- intermetallic BaLiMg$_{2}$ (P4/mmm, No. 123): DFT-r2SCAN ΔH$_{f}$ 0.19 eV per atom
- intermetallic Cd$_{2}$ScPd$_{2}$ (C2/m, No. 12): DFT-PBEsol ΔH$_{f}$ -0.56 eV per atom
- Rb4IrO4 (C2/m): DFT-r2SCAN ΔH$_{f}$ -1.35 eV per atom
- zinc selenide (I4/m, No. 87): N12 (remark: doubtful: it includes the strain energy of another functional's geometry) ΔH$_{f}$ -0.54 eV per atom [experiment: ZnSe (F-43m): formation enthalpy -170.3 kJ/mol]
- Rb$_{2}$YScSe$_{3}$S (Pm, No. 6): DFT-HSE06 ΔH$_{f}$ -1.90 eV per atom
- CuHg2GaS4 (I-4): DFT-r2SCAN ΔH$_{f}$ -0.46 eV per atom
- RbSnInCl6 (P312): PET-MAD-S 1.6 (machine-learned potential) ΔH$_{f}$ -1.52 eV per atom
- Ni$_{5}$Ge (nickel germanide) (Cmmm, No. 65): DFT-r2SCAN ΔH$_{f}$ -0.13 eV per atom
- ZnCdSi$_{2}$P$_{3}$As (P1, No. 1): r2SCAN+rVV10 ΔH$_{f}$ -0.29 eV per atom
- YZrBi (P4/nmm): OFR2 ΔH$_{f}$ -0.67 eV per atom
- Ba$_{3}$Mg$_{2}$CdO$_{6}$ (barium magnesium cadmium oxide) (C2, No. 5): vdW-DF-cx (remark: doubtful: it includes the strain energy of another functional's geometry) ΔH$_{f}$ -2.48 eV per atom
- CsKBrI (R3m, No. 160): PET-OMat-S (machine-learned potential) ΔH$_{f}$ -1.75 eV per atom
- NaAlSnPbO6 (R3): DFT-r2SCAN ΔH$_{f}$ -1.94 eV per atom
- InGa$_{2}$B$_{2}$P$_{5}$ (R3m, No. 160): SCAN+rVV10 ΔH$_{f}$ -0.11 eV per atom
- wurtzite GaAs (P63mc): DFT-r2SCAN ΔH$_{f}$ -0.45 eV per atom [experiment: GaAs (zincblende, F-43m): formation enthalpy -74 kJ/mol]
- GeBi$_{4}$STe$_{6}$ (P$\bar{3}$m1, No. 164): optPBE-vdW ΔH$_{f}$ -0.25 eV per atom
- TaO2At (Cmcm): r2SCAN+D3(BJ) ΔH$_{f}$ -2.36 eV per atom
- LuTaN$_{2}$ (lutetium tantalum nitride) (P6$_{3}$/mmc, No. 194): DFT-HSE06 ΔH$_{f}$ -1.61 eV per atom
- LaMn$_{2}$AlGaGe (P4mm, No. 99): DFT-PBEsol ΔH$_{f}$ -0.18 eV per atom
- Zr6AgGa (Pm-3): SevenNet-l3i5 (machine-learned potential) ΔH$_{f}$ -0.16 eV per atom
- SrLaPd4As4 (Cmmm): DFT-PBEsol ΔH$_{f}$ -0.87 eV per atom
- MgCdZn$_{5}$Se$_{7}$ (magnesium cadmium zinc selenide) (R3m, No. 160): SCAN+rVV10 (remark: doubtful: it includes the strain energy of another functional's geometry) ΔH$_{f}$ -0.82 eV per atom
- CsLi$_{2}$Cl$_{2}$I (P2$_{1}$/m, No. 11): r2SCAN+D3(BJ)-ATM+SOC (remark: doubtful: it includes the strain energy of another functional's geometry) ΔH$_{f}$ -2.00 eV per atom
- Sc$_{2}$PbSnO$_{6}$ (scandium lead tin oxide) (R3, No. 146): MACE-MPA-0 (machine-learned potential) ΔH$_{f}$ -2.56 eV per atom
- iron carbodiimide (R$\bar{3}$m, No. 166): DFT-PBEsol ΔH$_{f}$ 0.16 eV per atom
- ZrWSe3Te (P3m1): r2SCAN+rVV10 ΔH$_{f}$ -0.79 eV per atom
- Ca$_{3}$Cd$_{2}$As$_{4}$ (calcium cadmium arsenide) (C2/m, No. 12): DFT (LDA) (remark: doubtful: it includes the strain energy of another functional's geometry) ΔH$_{f}$ -0.82 eV per atom
- Zn2GaBiO6 (R3): RPA@r2SCAN ΔH$_{f}$ -1.50 eV per atom
- Ba$_{2}$SrRuS$_{6}$ (barium strontium ruthenium sulfide) (R$\bar{3}$, No. 148): SCAN+rVV10 (remark: not the ground state; doubtful: it includes the strain energy of another functional's geometry) ΔH$_{f}$ -1.39 eV per atom
- Cd$_{5}$Se$_{3}$Te$_{2}$ (R3m, No. 160): r2SCAN+SOC ΔH$_{f}$ -0.66 eV per atom
- intermetallic ZrPtAl (P$\bar{6}$2m, No. 189): WC (remark: doubtful: it relaxed to a cell whose proportions differ from the given one's by over 8%) ΔH$_{f}$ -1.07 eV per atom
- TaSi$_{2}$C$_{3}$ (Imm2, No. 44): rSCAN (remark: doubtful: it includes the strain energy of another functional's geometry) ΔH$_{f}$ -0.01 eV per atom